{"compound": "monoclinic ZrO₂", "system": "C_O–Si_Zr complex, charge +1, spin 1/2, on the O site with 4 Zr at a mean 2.21 Å, about C1 symmetry, nucleus: Zr with 7 O at 2.02 to 2.41 Å, 3.39 Å from the atom with the most spin", "method": "r2SCAN on HSE06 geometries", "remark": "this charge is never the stable one", "quadrupole coupling eQVzz/h of ⁹¹Zr [MHz]": -37.8, "net spin on the atom (in its Voronoi cell) [electrons]": 0.007}
{"compound": "3C-SiC", "system": "S interstitial migration, path: the lowest for long-range travel, charge 0", "method": "DFT (r2SCAN)", "remark": "depends on the cell's size; not checked against measurements", "migration barrier at a hydrostatic volume change of -1.5% [eV]": 1.315, "migration barrier at a hydrostatic volume change of +1.5% [eV]": 1.284, "migration barrier at -2% biaxial strain in the (001) plane in the most favourable orientation [eV]": 1.273, "migration barrier at +2% biaxial strain in the (001) plane in the most favourable orientation [eV]": 1.242, "migration barrier at -1% strain under uniaxial stress along [110] in the most favourable orientation [eV]": 1.306, "migration barrier at +1% strain under uniaxial stress along [110] in the most favourable orientation [eV]": 1.379}
{"compound": "gaseous TaMeCl2", "system": "name: dichloro(methyl)tantalum", "method": "binary-encounter-Bethe (BEB) theory on G0W0 levels//ωB97X-D3(BJ)", "remark": "not checked against measurements; a ground state's spin is unsure", "electron-impact ionization rate coefficient (Maxwellian electrons, kT = 2 eV) [m³/s]": 7.2e-16, "electron-impact ionization rate coefficient (Maxwellian electrons, kT = 3 eV) [m³/s]": 4.7e-15, "electron-impact ionization rate coefficient (Maxwellian electrons, kT = 5 eV) [m³/s]": 2.6e-14, "electron-impact ionization rate coefficient (Maxwellian electrons, kT = 10 eV) [m³/s]": 1.2e-13}
{"compound": "tetragonal Ta₂Si", "space_group": "I4/mcm", "system": "free-standing [001] NW (diameter 0.98 nm), 24 atoms per repeat, as Ta16Si8", "method": "PBEsol on rescaled r2SCAN geometries", "remark": "partly reconstructed from the ideal cut; functionals differ widely on its moments; another spin state competes", "density of states at the Fermi level [states/(eV atom)]": 1.05}
{"compound": "fluorinated m-HfO₂(1̄11) at a coverage of 18.3 F atoms nm⁻²", "system": "surface F atom (bonded to Hf, and to Mg of the adsorbate; 0.1 Å above the adsorbate-free surface's top heavy atom) beside intact adsorbed MgCp2, coverage 0.76 per nm²", "method": "PBEsol ΔSCF on r2SCAN+rVV10 geometries", "remark": "its lab check passed, but had no case like this; the surface is metastable, as it has a lower form; partly dissociated, with a bond stretched by over 18%; a bond of the surface opens", "core-level F 1s binding energy (from the vacuum level of the adsorbate-free surface, calibrated to one measured line) [eV]": 692.50}
{"compound": "hexagonal V₂AlC", "space_group": "P6₃/mmc", "system": "MAX-phase structure, in tension along [0001], other stresses relaxed", "method": "DFT (r2SCAN)", "transverse strain (perpendicular to the load and to [2-1-10], at 15% tensile strain) [%]": -1.9, "transverse strain (perpendicular to the load and to [2-1-10], at 17.5% tensile strain) [%]": -2.0, "transverse strain (perpendicular to the load and to [2-1-10], at 20% tensile strain) [%]": -2.1, "transverse strain (perpendicular to the load and to [2-1-10], at 22.5% tensile strain) [%]": -2.1, "transverse strain (perpendicular to the load and to [2-1-10], at 25% tensile strain) [%]": -2.1}
{"compound": "Si dangling bond (backed by two C and one N) with an added O near the nitrided SiO₂/4H-SiC(112̄0) interface", "system": "0.7 Å into the 4H-SiC from interface 2", "method": "hybrid DFT (HSE06)", "remark": "one site in one model; the passivant also bonds to other atoms", "net spin moment (charge state +1) [μB]": 0.00, "length of the O atom's shortest bond, to N (charge state +1) [Å]": 1.495, "intrinsic atomic orbital (IAO) charge of the O atom (charge state +1) [e]": -0.50}
{"compound": "the reaction SiHCl2* → SiHCl* + Cl* on Rh(100)", "method": "r2SCAN+rVV10//rev-vdW-DF2", "remark": "not checked against measurements", "reaction energy (each species adsorbed separately) [eV]": -1.01}
{"compound": "Ni atom inserted into amorphous GeS₂", "system": "Fermi level at mid-gap", "method": "PBEsol on r2SCAN geometries", "remark": "not checked against measurements; a learned potential made the glass; the guest binds to a flaw of the glass in some cells", "most stable charge state [e]": 0.00}
{"compound": "α-cristobalite SiO2(101) with 4.9 single silanols per nm²", "system": "reaction O-SiH2(NHtBu)* + O3 → O-SiH(NHtBu)(OOOH)* (oxidant's insertion; following O-H* + SiH2(NHtBu)2 → O-SiH2(NHtBu)* + tBuNH2; the grafted Si is bonded to one O of the surface), 1.63 nm² cell", "method": "RPBE//r2SCAN+rVV10", "remark": "not checked against measurements; one determinant describes ozone poorly", "activation barrier (from the adsorbed state) [eV]": 0.00, "transition-state energy (relative to the separated reactants) [eV]": 0.13, "reverse barrier [eV]": 3.00, "overall barrier (largest rise from any state to a later one) [eV]": 0.13}
{"compound": "an O vacancy with added 2 H near the interface of GeO2 on Ge(001)", "system": "0.4 Å into the amorphous GeO2 from interface 1", "method": "HISS", "remark": "one site in one model; one charge is only metastable; the same calculation in HSE06 missed its lab check", "transition level above valence band of Ge (+1/0) [eV]": -0.46}
{"compound": "HfZrO₄", "space_group": "Pc", "system": "Ga_Hf–N_O complex, polar orthorhombic phase, Hf and Zr in alternate (001) planes, charge +1, spin 1/2, on the O site with 2 Hf and 1 Zr at a mean 2.11 Å, about C1 symmetry, nucleus: O with 1 Hf at 2.11 Å, 2 Zr at 2.11 to 2.23 Å and 1 Ga at 2.15 Å, 2.97 Å from the atom with the most spin", "method": "DD-PBE0 on HSE06 geometries", "isotropic ¹⁷O hyperfine coupling a [MHz]": -2.31, "axial ¹⁷O hyperfine coupling b (A∥ = a + 2b) [MHz]": -1.14, "quadrupole coupling eQVzz/h of ¹⁷O [MHz]": -1.60, "net spin on the atom (in its Voronoi cell) [electrons]": 0.005}